At the DFT-HSE06 level, Al2GaP3 (space group Imm2) (+1% strain applied along the [100] axis) shows a theoretical band gap of 2.24 eV. According to HSE12, ZnBr3 (space group C2) has a theoretical band gap of 4.01 eV. At the DFT-HSE06 level, Si2GeSn (space group P3m1) (P = 1.5 GPa) (remark: doubtful) shows a theoretical band gap of 0.23 eV. At the SG4 level, Ga2In2P3Sb (space group R3m) shows a theoretical band gap of 0.00 eV. According to DFT-HSE06, NiAs-type IrSn (space group P63/mmc) (at 3 GPa) has a theoretical band gap of 0.00 eV. At the vdW-DF-cx level, Ca2Au2PSb (space group P3m1) (at 1 GPa) shows a theoretical band gap of 0.00 eV. According to DD-RSH-CAM, SnCd3Te4 (space group I-42m) has a theoretical band gap of 1.35 eV. According to HISS, Au10MoCr (space group C2/m) has a theoretical band gap of 0.00 eV. At the DFT-HSE06 level, Zr4Rh4AsP3 (space group P-43m) shows a theoretical band gap of 1.80 eV. According to DFT-HSE06, Cd3HgSTe3 (space group P3m1) (fixed HgZn3STe3 cell) has a theoretical band gap of 0.79 eV. According to HISS+SOC, SrLiSb (space group P-6m2) has a theoretical band gap of 0.77 eV. At the HISS level, GaIn5S8 (space group I-4) shows a theoretical band gap of 0.00 eV. At the evGW0@r²SCAN level, Zn3In2Se6 (space group R3) shows a theoretical band gap of 2.13 eV. In the lab, ZrO2 (P42/nmc) shows a band gap of 5.8 eV (tetragonal). At the DD-RSH-CAM level, tetragonal ZrO2 shows a theoretical band gap of 6.63 eV. According to r²SCAN+SOC, NbTaC (space group Fmmm) has a theoretical band gap of 0.00 eV. According to DFT-HSE06, SrAg2PbCl6 (space group R-3) (at 4.5 GPa) has a theoretical band gap of 4.32 eV. At the DFT-HSE06 level, hexagonal ZrO (space group P-62m) (+0.8% strain applied along the [1-100] axis) shows a theoretical band gap of 0.00 eV. According to BEEF-vdW, AlGaB3N5 (space group R3m) (P = 20 GPa) has a theoretical band gap of 2.39 eV. According to DFT-HSE06, Al2NbTi3C2 (space group P3m1) has a theoretical band gap of 0.00 eV. According to LAK, ZnRhTi2 (space group Fm-3m) has a theoretical band gap of 0.00 eV. According to DFT-HSE06, AlBN2 (space group Pmn21) (+3% biaxial strain in the (100) plane) has a theoretical band gap of 5.18 eV. According to DFT-HSE06, Li4Na2PSb (space group Pmm2) has a theoretical band gap of 1.10 eV. At the DFT-PBEsol level, PbHg2MgTe3S (space group P1) shows a theoretical band gap of 0.86 eV. At the DFT-r2SCAN level, CuCd2Pt3 (space group P-3m1) shows a theoretical band gap of 0.00 eV.